Simulation summary

[a mean-field microkinetic model on rev-vdW-DF2 (worse than guessing on published processes)] thermal ALD of CoSi2 on Co/Si-terminated CoSi2(110) using sequential pulses of CpCo(CO)2, SiHCl3 and H2, doses: 10 Pa for 2 s then 100 Pa for 10 s then 100 Pa for 10 s, with 5 s purges (remark: this model missed its lab check; the precursor already loosens a ligand as it lands; the model has no sink for the precursor's carbon, so any that stays limits growth; self-limited growth, off the film's composition, with solid C favoured): net Co gain per ALD cycle at a substrate temperature of 200 °C = 0.52 atoms/nm², net Si gain per ALD cycle at a substrate temperature of 200 °C = 0.52 atoms/nm²